Computed values

compound & space group & system & functional & remark & density of states N(E) averaged over approximately E_F ± 0.2 eV [states/eV per atom] \\
\hline
Zn7Cu & #69 & -4.5% equibiaxial strain in (010) & TASK & doubtful: the k-mesh, or the interpolation on it, may be too coarse & 0.236 \\